Task: estimate the MACE-MPA-0 (machine-learned potential) result for Sr2AuAs in R3m (remark: without LO-TO splitting).
Answer: highest-frequency Γ mode without LO–TO splitting 146 cm-1

Task: estimate the r2SCAN meta-GGA result for PtPdAl₂ in Fm-3m.
Answer: unit cell dimension a 6.114 Å, volumetric mass density 10.33 g/cm^3 and average nearest-neighbour interatomic distance 2.647 Å

Task: estimate the PET-OMAD-S (machine-learned potential) result for Hg₆STe₅ in C222.
Answer: formation enthalpy -0.13 eV per atom

Task: estimate the PET-OMat-S+D3(BJ) (machine-learned potential) result for BiSbO₄ in I4₁/a (remark: doubtful: the cell is unstable against strain in DFT).
Answer: c11 192.6 GPa, c12 141.7 GPa, c13 77.95 GPa, c33 160.5 GPa and c44 23.05 GPa

Q: What does DFT-LDA give for Ta₂TiCN₂ in Ama2?
A: The density of states N(E) averaged over approximately EF ± 0.4 eV is 0.421 states/eV per atom.

Task: estimate the r2SCAN meta-GGA result for Sc₂RuSn in P4/mmm.
Answer: resistivity–mean free path product in the basal plane 24.39 10⁻¹⁶ Ω m² and ρλ figure of merit for c-axis transport 18.18 10⁻¹⁶ Ω m²

Q: What does r²SCAN+rVV10 give for Cd₄S₃Te in Cm?
A: The CBM effective mass is 0.13 mₑ.

Task: estimate the HSE06 hybrid DFT result for TaNb₄Mo in Cmmm.
Answer: density of states N(E) averaged over approximately EF ± 0.2 eV 0.941 states/eV per atom